DFT results

DFT (PBEsol) predicts that BaSiCl<sub>6</sub> (space group Fm-3m, No. 225) has an electron effective mass m* of 0.56 m_e.